DFT results

orthorhombic Hg2Zn3Se4Te in Imm2, No. 44 | PBEsol | bulk modulus B0: 56 GPa
Zr4AlAs in P4/mcc, neutral As vacancy, 24-atom cell | v2-sregTM | DOS near EF (about ±0.4 eV): 0.847 states/eV per atom
rhombohedral Pb4SnSSe4 in R3m, No. 160 | PBEsol | V/N: 27.4 Å³/atom
TaPd in P4/mmm | PBEsol | DOS near EF (about ±0.4 eV): 0.704 states/eV per atom
monoclinic Fr2NaAgS2 in C2/m, No. 12 | r2SCAN | orientationally averaged effective hole mass (harmonic average): 1.250 mₑ | excess enthalpy over a mechanical mixture of Cmcm FrAgS and Cmcm FrNaS: -10.62 meV/atom
tetragonal La2Ru3RhGe4 in P-4m2, No. 115, neutral vacancy on the Ge sublattice (VGe) (next to 1 Ge, 2 Rh and 2 Ru), 30-atom cell | HSE06 | DOS near EF (about ±0.4 eV): 0.396 states/eV per atom
Sc4AuSeS2 in P2/m, neutral Se vacancy, 32-atom cell | HISS | DOS near EF (about ±0.4 eV): 0.447 states/eV per atom
(10-10) hexagonal SrAl surface in P6_3/mmc, No. 194, 7.7 Å film | PBEsol | calculated VBM–CBM gap: 0.00 eV
KInS in Cmcm, (001) surface, 12.0 Å film | TM (remark: doubtful: it includes the strain energy of another functional's geometry) | surface energy σ: 0.26 J/m²
(1 1 0) tetragonal MoIr3Al2 surface in P4/mmm, No. 123, 4.1 Å film | HSE06 | calculated VBM–CBM gap: 0.00 eV
tetragonal Sc4FeRh3 in I4/mmm, No. 139 | PBEsol | elastic stiffness c33: 263.0 GPa | elastic stiffness c44: 58.40 GPa | νH: 0.304 | longitudinal wave velocity of the polycrystalline aggregate: 5.758 km s⁻¹ | speed of sound (shear waves, polycrystal): 3.058 km s⁻¹ | ΘD (elastic): 406.2 K
trigonal TaCo2P2 in P-3m1, No. 164, Te substitutional on P (TeP), 1 in 12 | HSE06 | DOS near EF (about ±0.4 eV): 0.374 states/eV per atom